First-principles data

[DFT-r2SCAN] BCu₂GaSSe₃ (Pm, No. 6): mixing enthalpy with respect to Ama2 Cu₂GaBSe₄ and Ama2 Cu₂GaBS₄ = 3.429 meV atom⁻¹